Computed values

With GGA-PBEsol, we obtain for cubic CaMgZnAl [#216] (at 6 GPa) (remark: without LO-TO splitting) a top optical phonon of 296 cm-1.

Calculations on orthorhombic La2Br4ICl [#38] with GGA-PBEsol (remark: doubtful) yield a hole mass (harmonic mean over directions) of 0.909 m_e.

Calculations on monoclinic Ba2Cu2Cd2S5 [#12] with r²SCAN yield a hole mass (harmonic mean over directions) of 0.727 m_e.

Calculations on monoclinic Sc4GeO8 [#12] with HSE yield a calculated band gap of 5.18 eV.